First-principles data

| crystal | symmetry | method | formation energy [eV per atom] | experiment |
|---|---|---|---|---|
| S12Te2W7 | Cm | vdW-DF3-opt2 | -0.76 | - |
| GeLa17ScSi18Zn17 | Pm | r²SCAN | -0.71 | - |
| C3Ta2Zr | Fddd | r²SCAN | -0.83 | - |
| O6TeZn3 | Ia-3 | r²SCAN | -1.43 | - |
| Ca2F6Th | P63/mmc | r²SCAN+rVV10 | -3.99 | - |
| Ga12SbAs2P9 | I222 | r²SCAN+rVV10 | -0.46 | - |
| NbO4Tc | Pbcn | r²SCAN | -2.27 | - |
| Sc6B8NF | P3m1 | GGA-PBEsol | -1.24 | - |
| MgTi2N3 | P63/mcm | r²SCAN | -1.59 | - |
| AsC2LaY | P4/mmm | r²SCAN | -0.92 | - |
| Y2ScNi | Pnma | r²SCAN | -0.20 | - |
| BaCs2O4Si | P21/c | r²SCAN | -2.63 | - |
| F13Nb2Sc2 | P-1 | r²SCAN | -3.65 | - |
| PdSiSe3 | P4/m | rev-vdW-DF2 | -0.34 | - |
| AlCo4Ni5 | Cmmm | r²SCAN | -0.15 | - |
| Ti2SnO6 | C2/c | r²SCAN | -2.82 | - |
| Ti2ReRu5Al4 | P-3m1 | r²SCAN | -0.69 | - |
| BNZr4 | Cmmm | r²SCAN | -0.85 | - |
| Ag2Hf2Pd2Ru5Zr4 | I4/mmm | r²SCAN | -0.65 | - |
| Al2O7Si2 | P21/c | r²SCAN | -3.10 | Al2O7Si2 (metakaolinite): formation enthalpy -3341 kJ/mol (298 K) |
| FeNbSb half-Heusler | - | r²SCAN | -0.26 | - |
| Ge20Si11Sn | I-42m | r²SCAN | 0.02 | - |
| As2Ca2O7 | C2 | r²SCAN+rVV10 | -2.31 | - |
| NaO6Rh3 | Cmcm | r²SCAN | -1.05 | - |